tetragonal (P42/nmc) ZrO2 with Ca on 6.25% of the cation sites and Mo on 6.25% of the cation sites, stress-free, one quasi-random Zr28Ca2Mo2O64 cell by HSE (remark: not checked against measurements; the tetragonal cell is distorted, and is tetragonal only on average) → ε_∞ (mean) 4.70
Gd-doped, O-deficient tetragonal Hf0.75Zr0.25O2 (P42/nmc) with Gd on 6.25% of cation sites and compensating vacancies on 1.56% of O sites, stress-free, one quasi-random Hf23Zr7Gd2O63 cell by r²SCAN (remark: not checked against measurements) → ε_∞ (mean) 4.77
tetragonal (P42/nmc) HfO2 with La on 12.5% of the cation sites and compensating vacancies on 3.12% of the O sites, with the dopants filling adjacent cation planes in turn, normal to the polar phase's a axis, stress-free, Hf28La4O62 cell by GGA-PBEsol (remark: not checked against measurements; the tetragonal cell is distorted, and is tetragonal only on average) → ε_∞ (mean) 5.10
HfO2 with the monoclinic P21/c structure and dual cation substitution by Y (6.25%) and W (3.12%), stress-free, one quasi-random Hf29Y2WO64 cell by LDA (remark: not checked against measurements) → ε_∞ (mean) 5.05
Li-doped, O-deficient tetragonal Hf0.5Zr0.5O2 (P42/nmc) with Li on 6.25% of cation sites and compensating vacancies on 4.69% of O sites, stress-free, one quasi-random Hf15Zr15Li2O61 cell by GGA-PBEsol (remark: not checked against measurements; the tetragonal cell is distorted, and is tetragonal only on average; the cell is held, and may deform if free; nearer to cubic than to tetragonal) → ε_∞ (mean) 5.13
polar Pca2₁ Hf0.75Zr0.25O2 containing Mg on 3.12% of cation sites together with compensating O-site vacancies on 1.56% of O sites, stress-free, one quasi-random Hf23Zr8MgO63 cell by r2SCAN+rVV10 (remark: not checked against measurements) → ε_∞ (mean) 4.74
lanthanum and hydrogen co-doped monoclinic HfO2 (P21/c) with cation-site and anion-site dopant fractions of 6.25% and 3.12% respectively, stress-free, one quasi-random Hf30La2O62H2 cell by GGA-PBEsol (remark: not checked against measurements) → ε_∞ (mean) 4.98
polar Pca2₁ phase of ZrO2 with 3.12 cat.% Al and H on 1.56% of anion sites, stress-free, one quasi-random Zr31AlO63H cell by GGA-PBEsol (remark: not checked against measurements) → ε_∞ (mean) 5.49
polar orthorhombic (Pca21) ZrO2 with La on 9.38% of the cation sites and V on 9.38% of the cation sites, stress-free, one quasi-random Zr26La3V3O64 cell by LDA (remark: not checked against measurements) → ε_∞ (mean) 5.74
Pca2₁ HfO2 with 6.25% La on cation sites and compensating vacancies on 1.56% of O sites, dopants filling adjacent cation planes perpendicular to the b axis in turn, stress-free, Hf30La2O63 cell by GGA-PBEsol (remark: not checked against measurements) → ε_∞ (mean) 5.11
polar orthorhombic (space group No. 29) Hf0.5Zr0.5O2 co-substituted with Gd (12.5% of cation sites) and Si (6.25% of cation sites) plus compensating O-site vacancies (3.12% of O sites), stress-free, one quasi-random Hf13Zr13Gd4Si2O62 cell by GGA-PBEsol (remark: not checked against measurements; a more distorted form of the stress-free polar phase is lower) → ε_∞ (mean) 5.06
Ba-doped, O-deficient tetragonal HfO2 (P42/nmc) with Ba on 6.25% of cation sites and compensating vacancies on 3.12% of O sites, clamped to the polar phase's (111) plane at 0% biaxial strain, in its own lowest orientation, one quasi-random Hf30Ba2O62 cell by LDA (remark: not checked against measurements; the tetragonal cell is distorted, and is tetragonal only on average) → ε_∞ (mean) 5.09